First-principles data

formula & system & method & remark & electron energy at the peak of the ionization cross section [eV] \\
\hline
gaseous CH2C≡CH & name: propargyl radical & binary-encounter-Bethe (BEB) theory on G0W0 levels//ωB97X-D3(BJ) & not checked against measurements & 72 \\
gaseous FCN & name: cyanogen fluoride & binary-encounter-Bethe (BEB) theory on G0W0 levels//ωB97X-D3(BJ) & not checked against measurements & 99 \\
gaseous SeHMe & name: hydrido(methyl)selenium & binary-encounter-Bethe (BEB) theory on G0W0 levels//ωB97X-D3(BJ) & not checked against measurements & 62 \\
gaseous GaCl2I & name: dichloroiodogallium & binary-encounter-Bethe (BEB) theory on G0W0 levels//ωB97X-D3(BJ) & not checked against measurements & 65 \\
gaseous InCl2(OSiMe3) & name: dichloro(trimethylsiloxo)indium & binary-encounter-Bethe (BEB) theory on G0W0 levels//ωB97X-D3(BJ) & not checked against measurements & 74 \\
gaseous Si5H12 & name: neopentasilane & binary-encounter-Bethe (BEB) theory on G0W0 levels//ωB97X-D3(BJ) & not checked against measurements & 56 \\
gaseous SbMe2(SMe) & name: (methanethiolato)dimethylantimony & binary-encounter-Bethe (BEB) theory on G0W0 levels//ωB97X-D3(BJ) & not checked against measurements & 62 \\
gaseous InCl2(StBu) & name: (tert-butanethiolato)dichloroindium & binary-encounter-Bethe (BEB) theory on G0W0 levels//ωB97X-D3(BJ) & not checked against measurements & 70 \\
gaseous Si(NH2)(NMe2)3 & name: aminotris(dimethylamino)silane & binary-encounter-Bethe (BEB) theory on G0W0 levels//ωB97X-D3(BJ) & not checked against measurements & 73 \\
gaseous TeO2(OH) & name: hydroxodioxotellurium & binary-encounter-Bethe (BEB) theory on G0W0 levels//ωB97X-D3(BJ) & not checked against measurements & 86 \\
gaseous SiH2(iBu) & name: dihydrido(isobutyl)silicon & binary-encounter-Bethe (BEB) theory on G0W0 levels//ωB97X-D3(BJ) & not checked against measurements & 68 \\
gaseous CF3CH=CHCF3 & name: (E)-1,1,1,4,4,4-hexafluoro-2-butene & binary-encounter-Bethe (BEB) theory on G0W0 levels//ωB97X-D3(BJ) & not checked against measurements & 110 \\
gaseous SbEt2 & name: diethylantimony & binary-encounter-Bethe (BEB) theory on G0W0 levels//ωB97X-D3(BJ) & not checked against measurements & 64 \\
gaseous AlH(NEtMe) & name: (ethylmethylamido)hydridoaluminium & binary-encounter-Bethe (BEB) theory on G0W0 levels//ωB97X-D3(BJ) & not checked against measurements & 66 \\
gaseous BMe2(OAc) & name: (acetato)dimethylborane & binary-encounter-Bethe (BEB) theory on G0W0 levels//ωB97X-D3(BJ) & not checked against measurements & 80 \\
gaseous B(PH3) & name: (phosphine)boron & binary-encounter-Bethe (BEB) theory on G0W0 levels//ωB97X-D3(BJ) & not checked against measurements; a ground state's spin is unsure & 56 \\
gaseous SiCl2(OMe) & name: dichloro(methoxo)silicon & binary-encounter-Bethe (BEB) theory on G0W0 levels//ωB97X-D3(BJ) & not checked against measurements & 72 \\
gaseous InCl2I & name: dichloroiodoindium & binary-encounter-Bethe (BEB) theory on G0W0 levels//ωB97X-D3(BJ) & not checked against measurements & 66 \\
gaseous c-C5F10 & name: decafluorocyclopentane & binary-encounter-Bethe (BEB) theory on G0W0 levels//ωB97X-D3(BJ) & not checked against measurements & 118 \\
gaseous AsHCl2 & name: dichloroarsine & binary-encounter-Bethe (BEB) theory on G0W0 levels//ωB97X-D3(BJ) & not checked against measurements & 64 \\
gaseous AsOBr2 & name: dibromooxoarsenic & binary-encounter-Bethe (BEB) theory on G0W0 levels//ωB97X-D3(BJ) & not checked against measurements & 68 \\
gaseous SiCl2(OSiH3) & name: dichloro(siloxo)silicon & binary-encounter-Bethe (BEB) theory on G0W0 levels//ωB97X-D3(BJ) & not checked against measurements & 70 \\